| compound | space group | functional | remark | result |
|---|---|---|---|---|
| Li3Zn2F7 | Cmc21 | r²SCAN | - | net spin moment 0.00 μB per atom |
| MnAl12 | Im-3 | r²SCAN | - | net spin moment 0.00 μB per atom |
| orthorhombic MnIn2F6 | No. 74 | r2SCAN+rVV10 | - | net spin moment 0.00 μB per atom |
| orthorhombic Y2AuSi3 | No. 70 | r2SCAN, from the optical spectrum | - | intraband plasma frequency 3.00 eV |
| ErAl3Ge3 | R-3 | HSE06 | 4f levels left out | calculated electronic band gap 0.00 eV |
| ZnAlPSe | R3m | r²SCAN | - | mean atomic volume 21.5 Å³ per atom |
| orthorhombic VW2MnB4 | No. 44 | r²SCAN | - | intermediate principal plasma energy normalized to the largest 0.91; solar absorptance αs (flat surface) 40 %; light transmittance τv of a layer of thickness 200 nm under daylight illumination 0.00 %; Q_LSP (−ε′/ε″) at 555 nm 0.00; 555 nm reflectivity 54 %; polarised reflectance contrast ΔR at 555 nm 3 points |
| orthorhombic ordered Sn0.875Ge0.125O2 | No. 71 | r²SCAN | - | largest eigenvalue of κ_lat (r2SCAN, phonon BTE, T = 300 K) 28.99 W m⁻¹ K⁻¹ |